First-principles data

## Mg4ZrSnO8 (#10)
PBEsol results
bulk modulus: 140 GPa

## InGaN2 (#115)
PET-OMAD-S (machine-learned potential) results
bulk modulus: 152 GPa

## Ta3PtB4 (#47)
PET-OMat-S (machine-learned potential) results
bulk modulus: 266 GPa

## Ba3Fe2PbSe9 (#164)
PBEsol results
bulk modulus: 41 GPa

## MgY3N (#221)
MACE-MPA-0 (machine-learned potential) results
bulk modulus: 71 GPa

## Ti3S2Se3Te (#156)
r2SCAN+rVV10 results
bulk modulus: 37 GPa

## SnPbTi2O6 (#99)
PBEsol results
bulk modulus: 74 GPa

## TiSiC2 (#160)
PBEsol results
bulk modulus: 190 GPa